| Formula | Symmetry | Case | Functional | Remark | Electron affinity χ [eV] | observed |
|---|---|---|---|---|---|---|
| Pb₃S₂Se(010) surface | P2₁/m, monoclinic | 6.3 Å slab | WC | - | 3.83 | - |
| HfTeSe₄ | P2/m, monoclinic | isolated sheet, 1-layer-thick film | HSE06+D3(BJ) | - | 4.42 | - |
| CdTe (cadmium telluride) | Pbca, orthorhombic | (010)-oriented surface, 9.2 Å slab | HSE | - | 3.53 | CdTe (F-43m): electron affinity 4.5 eV (300 K) |
| ScSbSe₃ | - | isolated sheet | HSE | - | 4.40 | - |
| LiAuS2 | C2/m | (100) surface, 13.4 Å film | SCAN | - | 5.41 | - |
| rubidium potassium magnesium hydride RbKMgH₄ | I4mm, tetragonal | (100)-oriented surface, 4.1 Å slab | r²SCAN | - | 0.38 | - |
| sodium indium oxide Na₅InO₄ | Pmmn, orthorhombic | (010)-oriented surface, 3.8 Å slab | GGA-PBEsol | - | 2.62 | - |
| sodium gallium germanide Na₅GaGe₂ | P2₁/m, monoclinic | (100)-oriented surface, 11.1 Å slab | HSE | - | 2.47 | - |
| Y2Se3 | R-3c | (10-11) surface, 11.7 Å film | GGA-PBEsol | - | 3.71 | - |
| CoTeMoO₆ | P2₁2₁2, orthorhombic | isolated sheet, thickness of 2 layers | HISS | not the ground state | 4.64 | - |
| rubidium antimonide RbSb | P2₁2₁2₁, orthorhombic | (100)-oriented surface, 10.8 Å slab | r2SCAN+rVV10 | - | 2.99 | - |
| AlGa₃BAs₅(010) surface | Cm, monoclinic | 3.9 Å slab | GGA-PBEsol | - | 3.86 | - |
| Mg₃Bi₂ (magnesium bismuthide) | - | (0001)-oriented film, ~14 Å thick, outermost Bi replaced by As | r²SCAN | - | 4.82 | - |
| Mg6S5Se | C2/m | (010) surface, 16.6 Å film | WC | - | 3.33 | - |
| SbSe₂ | C2/m, monoclinic | isolated sheet, thickness of 2 layers | rev-vdW-DF2 | - | 4.46 | - |
| Pb₃TeO₄I₂(010) surface | Amm2, orthorhombic | 11.4 Å slab | HSE | - | 4.00 | - |
| Zn₃Cd₂S₄Se(100) surface | Imm2, orthorhombic | 7.9 Å slab | HSE | - | 3.63 | - |
| Ba4AsP | P4/mmm | (101) surface, 8.8 Å film | r²SCAN | - | 1.76 | - |
| CaCu2S2 | P-3m1 | (11-20) surface, 15.4 Å film | HSE | - | 2.36 | - |
| In₂GeS(110) surface | I4̄2d, tetragonal | 4.2 Å slab | WC | - | 3.59 | - |
| hafnium titanium tin sulfide HfTiSnS₆ | Cm, monoclinic | isolated sheet, thickness of 3 layers | HISS | doubtful | 5.63 | - |
| alpha-copper(I) tetrabromoaluminate(101) surface | P4̄2c, tetragonal | 10.0 Å slab | HSE | - | 2.75 | - |
| alpha-PbO2-type tin dioxide(110) surface | Pbcn, orthorhombic | 11.0 Å slab | GGA-PBEsol | - | 6.06 | SnO2 (rutile, P42/mnm): electron affinity 4.5 eV (approximate, from conduction band minimum versus vacuum) |
| barium palladium oxide BaPdO₃ | P6₃mc, hexagonal | (101̄0)-oriented surface, 14.7 Å slab | HSE | - | 1.66 | - |